1. Mg3AlSc2Cd2 (#71): r²SCAN-L (remark: doubtful: the cell and its end members may not have kept one structure) ΔE_mix vs. I4/mmm Mg2ScCd and I4/mmm Al2ScCd -28.71 meV/atom